Simulation summary

MnRuPtGa (No. 160)
functional: SevenNet-l3i5 (machine-learned potential)
heat of formation: -0.4 eV atom⁻¹

Sc4SnSe3 (No. 65), using the Sc4GeSe3 cell parameters
functional: DFT-PBEsol
near-Fermi-level density of states (DOS, window half-width ≈ 0.2 eV): 0.436 states/eV per atom
Hill shear modulus: 50.66 GPa
VRH-averaged elastic modulus E: 130.1 GPa
Poisson's ratio from the Hill-averaged bulk and shear moduli: 0.284
polycrystalline longitudinal elastic wave velocity vl: 5.477 km s⁻¹
transverse wave speed cT in a polycrystalline solid: 3.009 km s⁻¹

TiCo7 (No. 187), biaxial ε∥ = +0.75%, (0001) plane
functional: DFT-PBEsol
remark: doubtful
cell volume per atom: 11 Å^3/atom

Pb3ZrHf2O9 (No. 8)
functional: DFT-r2SCAN
calculated density: 9.334 g/cm3
average nearest-neighbor distance ⟨dNN⟩: 2.111 Å
cell length a: 10.27 Å
length of lattice vector b: 5.855 Å
c: 7.184 Å
β (conventional cell): 90.48 degrees

MgAl10O16 (R3m), -1.6% uniaxial strain along [1-100]
functional: DFT-HSE06
cell volume per atom: 9 Å^3/atom

TiAlBr6 (No. 148)
functional: PET-OMat-S (machine-learned potential)
lowest ω_opt(Γ) (< 0 if imaginary): 63.07 1/cm

SrSnSb2O8 (No. 12)
functional: DFT-r2SCAN
heat of formation: -1.8 eV atom⁻¹

Sr2Ni2Al (No. 71)
functional: DFT-r2SCAN
calculated density: 4.537 g/cm3
average nearest-neighbor distance ⟨dNN⟩: 2.727 Å
cell length a: 4.152 Å
length of lattice vector b: 5.915 Å
c: 9.527 Å
average nearest-neighbor distance at the 15-coordinate Sr site: 3.492 Å

B3 MgS
functional: DFT-r2SCAN
heat of formation: -1.7 eV atom⁻¹
expt.: MgS (Fm-3m): formation enthalpy -346 kJ/mol (298.15 K)

L12 TiIr3 (No. 221), under 2 GPa
functional: DFT-HSE06
near-Fermi-level density of states (DOS, window half-width ≈ 0.2 eV): 0.483 states/eV per atom
mean Fermi velocity ⟨vF⟩: 5.769 10⁵ m/s
Hill shear modulus: 216.9 GPa
VRH-averaged elastic modulus E: 537.9 GPa
stiffness matrix element C11: 546.5 GPa
stiffness matrix element C12: 243.2 GPa

CdBi2S4 (No. 166), uniaxial strain ∥ [1-100]: +1.5%
functional: HSE06+D3
cell volume per atom: 25 Å^3/atom

ZrTiSe2H2Br2 (No. 160)
functional: PBEsol+DMFT
largest long-lived d-shell local moment in the paramagnetic state: 0.038 μB
max. instantaneous d moment: 1.510 μB